Calculated properties

PtNiSi₂(110) surface (P4mm, no. 99) (6.9 Å thick layer) was studied in PBEsol (remark: doubtful), where its electron work function equals 4.99 eV.